r²SCAN run on ordered Mg0.5Zn0.5S(11-20) slab (P3m1), 7.8 Å film finished: calculated band gap = 3.57 eV
HSE12 run on MgTiZn2(110) slab (Fm-3m), 6.7 Å film finished: calculated band gap = 0.00 eV
HSE06 run on Ba2Cu4Zn5(001) slab (C2/m), 6.2 Å film finished: calculated band gap = 0.00 eV
HSE06 run on Ag3Ca4Co2CuO4S4 (C222) finished: calculated band gap = 0.00 eV
r2SCAN+SOC run on BiInTe2(11-20) slab (R3m), 11.0 Å film finished: calculated band gap = 0.28 eV
r²SCAN run on Nb3Hf2VGeSi2 (Amm2) finished: calculated band gap = 0.00 eV
HSE06+D3(BJ) run on Hf2Ni2BiSb (C2/m) finished: calculated band gap = 0.00 eV
r2SCAN+SOC run on InAuCuBi (P3m1), (11-20) surface, 4.3 Å film finished: calculated band gap = 0.00 eV
LDA run on Tl2PdHgCl6 (C2/m), (100) surface, 10.3 Å film finished: calculated band gap = 1.47 eV
HSE06 run on F2ORe (C2/m), freestanding sheet, 1 layer finished: calculated band gap = 0.00 eV
PBEsol run on CaPd2Sn, (100) film, about 8 Å thick (on the ordered crystal's own axes), with Pb for the outermost Sn finished: calculated band gap = 0.00 eV
r²SCAN run on Ga4SrY(100) slab (I-4m2), 8.4 Å film finished: calculated band gap = 0.00 eV
TM run on Cr5V (Cmmm) finished: calculated band gap = 0.00 eV
GW (G0W0 from PBE) run on AlGaInO6Sc (R3) finished: calculated band gap = 4.74 eV
HSE06 run on NaO4S(001) slab (P-1), 11.5 Å film finished: calculated band gap = 6.77 eV
PBEsol run on Cu2GaLa2(100) slab (Immm), 8.6 Å film finished: calculated band gap = 0.00 eV
PBEsol run on AsGaIn3Sb3 (Pm) finished: calculated band gap = 0.00 eV
HSE06 run on BaO3Pd(11-20) slab (P63mc), 8.5 Å film finished: calculated band gap = 2.81 eV
PBEsol run on AlFeMnNb(110) slab (F-43m), 8.3 Å film finished: calculated band gap = 0.00 eV
HSE06 run on Ti4Ru5Ge (P4/mmm), (101) surface, 6.0 Å film finished: calculated band gap = 0.00 eV
HISS run on Al2CNTa4(11-20) slab (P-3m1), 6.0 Å film finished: calculated band gap = 0.00 eV
LDA run on Cs2F6RbSc, (110) thin film, about 13 Å thick (on the ordered crystal's own axes), with H for the outermost F finished: calculated band gap = 2.82 eV
HISS run on HfMg3Ni4(110) slab (P4/mmm), 10.9 Å film finished: calculated band gap = 0.00 eV
HISS run on NiSc3Zn2(110) slab (P4/mmm), 9.1 Å film finished: calculated band gap = 0.00 eV
r²SCAN run on TiNb (P4/nmm) finished: calculated band gap = 0.00 eV
HSE06+D3 run on InSiTe3 (C2/m), freestanding sheet, 2 layers finished: calculated band gap = 1.32 eV
CAM-B3LYP run on AsScTe (Pnma) finished: calculated band gap = 2.64 eV
HISS run on C2InNb4Ni(11-20) slab (P-6m2), 6.2 Å film finished: calculated band gap = 0.00 eV
PBEsol+D3 run on As6Cd3Sb2Sn4Zn (P1) finished: calculated band gap = 0.00 eV
RS-DDH run on Li2ZnHfS4 (P-42m) finished: calculated band gap = 3.72 eV
rVV10 run on AuHS (Aem2), sheet, 1 layer finished: calculated band gap = 1.82 eV
PBEsol run on half-Heusler RuSbZr(110) slab, 6.6 Å film finished: calculated band gap = 0.00 eV